| Formula | System | Theory | Isotropic ¹³C hyperfine coupling constant [MHz] | Dipolar ¹³C hyperfine coupling constant T (A∥ = a_iso + 2T) [MHz] | Voronoi spin population of the atom [electrons] |
|---|---|---|---|---|---|
| cubic diamond (C) | silver at a substitutional site, charge -1, spin 1, about C3v symmetry, nucleus: C with 4 C at 1.54 to 1.57 Å, 2.93 Å from the atom with the most spin, mean of 6 alike | DD-PBE0 on HSE06 geometries | 4.07 | 0.62 | 0.009 |